Calculated properties

| compound | case | functional | remark | result |
|---|---|---|---|---|
| gaseous InCl(NMe2)2 | name: chlorobis(dimethylamido)indium | binary-encounter-Bethe (BEB) theory on G0W0 levels//ωB97X-D3(BJ) | not checked against measurements | total electron-impact ionization cross section at 10 eV 0.529 Å²; total electron-impact ionization cross section at 12 eV 1.48 Å²; total electron-impact ionization cross section at 15 eV 4.01 Å²; total electron-impact ionization cross section at 20 eV 9.41 Å²; total electron-impact ionization cross section at 30 eV 17.1 Å²; total electron-impact ionization cross section at 50 eV 23.6 Å² |
| gaseous SiF2(SMe) | name: difluoro(methanethiolato)silicon | binary-encounter-Bethe (BEB) theory on G0W0 levels//ωB97X-D3(BJ) | not checked against measurements | total electron-impact ionization cross section at 10 eV 0.0863 Å²; total electron-impact ionization cross section at 12 eV 0.548 Å²; total electron-impact ionization cross section at 15 eV 1.54 Å²; total electron-impact ionization cross section at 20 eV 3.78 Å²; total electron-impact ionization cross section at 30 eV 7.44 Å²; total electron-impact ionization cross section at 50 eV 10.6 Å² |
| gaseous TiCp(NH2)3 | name: triamido(cyclopentadienyl)titanium | binary-encounter-Bethe (BEB) theory on G0W0 levels//ωB97X-D3(BJ) | not checked against measurements | total electron-impact ionization cross section at 10 eV 0.792 Å²; total electron-impact ionization cross section at 12 eV 2.31 Å²; total electron-impact ionization cross section at 15 eV 5.32 Å²; total electron-impact ionization cross section at 20 eV 10.8 Å²; total electron-impact ionization cross section at 30 eV 18.3 Å²; total electron-impact ionization cross section at 50 eV 24.4 Å² |
| gaseous IrI | name: iridium monoiodide | binary-encounter-Bethe (BEB) theory on G0W0 levels//ωB97X-D3(BJ) | not checked against measurements | total electron-impact ionization cross section at 10 eV 0.633 Å²; total electron-impact ionization cross section at 12 eV 2.17 Å²; total electron-impact ionization cross section at 15 eV 4.68 Å²; total electron-impact ionization cross section at 20 eV 7.76 Å²; total electron-impact ionization cross section at 30 eV 11.2 Å²; total electron-impact ionization cross section at 50 eV 13.2 Å² |
| gaseous CH2SiMe3 | name: trimethylsilylmethyl radical | binary-encounter-Bethe (BEB) theory on G0W0 levels//ωB97X-D3(BJ) | not checked against measurements | total electron-impact ionization cross section at 10 eV 0.0898 Å²; total electron-impact ionization cross section at 12 eV 0.551 Å²; total electron-impact ionization cross section at 15 eV 2.15 Å²; total electron-impact ionization cross section at 20 eV 6.10 Å²; total electron-impact ionization cross section at 30 eV 11.5 Å²; total electron-impact ionization cross section at 50 eV 15.5 Å² |
| gaseous WO2(NEt2)2 | name: bis(diethylamido)dioxotungsten | binary-encounter-Bethe (BEB) theory on G0W0 levels//ωB97X-D3(BJ) | not checked against measurements | total electron-impact ionization cross section at 10 eV 0.299 Å²; total electron-impact ionization cross section at 12 eV 1.10 Å²; total electron-impact ionization cross section at 15 eV 4.35 Å²; total electron-impact ionization cross section at 20 eV 12.2 Å²; total electron-impact ionization cross section at 30 eV 23.7 Å²; total electron-impact ionization cross section at 50 eV 33.5 Å² |
| gaseous Se(NEt2)(OH) | name: (diethylamido)(hydroxo)selenium | binary-encounter-Bethe (BEB) theory on G0W0 levels//ωB97X-D3(BJ) | not checked against measurements | total electron-impact ionization cross section at 10 eV 0.423 Å²; total electron-impact ionization cross section at 12 eV 1.20 Å²; total electron-impact ionization cross section at 15 eV 3.22 Å²; total electron-impact ionization cross section at 20 eV 7.66 Å²; total electron-impact ionization cross section at 30 eV 14.1 Å²; total electron-impact ionization cross section at 50 eV 19.4 Å² |
| gaseous LaCl2(NiPr2) | name: dichloro(diisopropylamido)lanthanum | binary-encounter-Bethe (BEB) theory on G0W0 levels//ωB97X-D3(BJ) | not checked against measurements | total electron-impact ionization cross section at 10 eV 0.351 Å²; total electron-impact ionization cross section at 12 eV 1.75 Å²; total electron-impact ionization cross section at 15 eV 5.67 Å²; total electron-impact ionization cross section at 20 eV 13.0 Å²; total electron-impact ionization cross section at 30 eV 23.1 Å²; total electron-impact ionization cross section at 50 eV 31.2 Å² |
| gaseous GeMe3(dmp) | name: (3-dimethylaminopropyl)trimethylgermane | binary-encounter-Bethe (BEB) theory on Hartree-Fock orbitals with an ωB97M-V threshold | not checked against measurements | total electron-impact ionization cross section at 10 eV 0.314 Å²; total electron-impact ionization cross section at 12 eV 1.12 Å²; total electron-impact ionization cross section at 15 eV 3.28 Å²; total electron-impact ionization cross section at 20 eV 9.47 Å²; total electron-impact ionization cross section at 30 eV 18.6 Å²; total electron-impact ionization cross section at 50 eV 26.2 Å² |
| gaseous S(OH)(OEt) | name: ethoxo(hydroxo)sulfur | binary-encounter-Bethe (BEB) theory on G0W0 levels//ωB97X-D3(BJ) | not checked against measurements | total electron-impact ionization cross section at 10 eV 0.171 Å²; total electron-impact ionization cross section at 12 eV 0.568 Å²; total electron-impact ionization cross section at 15 eV 1.66 Å²; total electron-impact ionization cross section at 20 eV 4.31 Å²; total electron-impact ionization cross section at 30 eV 8.41 Å²; total electron-impact ionization cross section at 50 eV 12.0 Å² |
| gaseous SiH3(dmp) | name: (3-dimethylaminopropyl)silane | binary-encounter-Bethe (BEB) theory on G0W0 levels//ωB97X-D3(BJ) | not checked against measurements | total electron-impact ionization cross section at 10 eV 0.193 Å²; total electron-impact ionization cross section at 12 eV 0.764 Å²; total electron-impact ionization cross section at 15 eV 3.09 Å²; total electron-impact ionization cross section at 20 eV 8.11 Å²; total electron-impact ionization cross section at 30 eV 15.3 Å²; total electron-impact ionization cross section at 50 eV 20.9 Å² |
| gaseous GeMe3(OtBu) | name: (tert-butoxy)trimethylgermane | binary-encounter-Bethe (BEB) theory on G0W0 levels//ωB97X-D3(BJ) | not checked against measurements | total electron-impact ionization cross section at 10 eV 0.0565 Å²; total electron-impact ionization cross section at 12 eV 0.721 Å²; total electron-impact ionization cross section at 15 eV 3.14 Å²; total electron-impact ionization cross section at 20 eV 9.39 Å²; total electron-impact ionization cross section at 30 eV 18.3 Å²; total electron-impact ionization cross section at 50 eV 25.4 Å² |
| gaseous MoMeF2 | name: difluoro(methyl)molybdenum | binary-encounter-Bethe (BEB) theory on Hartree-Fock orbitals with an ωB97M-V threshold | not checked against measurements | total electron-impact ionization cross section at 10 eV 0.0573 Å²; total electron-impact ionization cross section at 12 eV 0.249 Å² |
| gaseous AlCl(OtBu) | name: (tert-butoxo)chloroaluminium | binary-encounter-Bethe (BEB) theory on G0W0 levels//ωB97X-D3(BJ) | not checked against measurements | total electron-impact ionization cross section at 10 eV 0.184 Å²; total electron-impact ionization cross section at 12 eV 0.673 Å²; total electron-impact ionization cross section at 15 eV 2.77 Å²; total electron-impact ionization cross section at 20 eV 7.36 Å²; total electron-impact ionization cross section at 30 eV 13.7 Å²; total electron-impact ionization cross section at 50 eV 18.7 Å² |
| gaseous PtBr(CO)2 | name: bromodicarbonylplatinum | binary-encounter-Bethe (BEB) theory on G0W0 levels//ωB97X-D3(BJ) | not checked against measurements | total electron-impact ionization cross section at 10 eV 0.198 Å²; total electron-impact ionization cross section at 12 eV 1.23 Å²; total electron-impact ionization cross section at 15 eV 3.34 Å²; total electron-impact ionization cross section at 20 eV 6.57 Å²; total electron-impact ionization cross section at 30 eV 11.5 Å²; total electron-impact ionization cross section at 50 eV 15.5 Å² |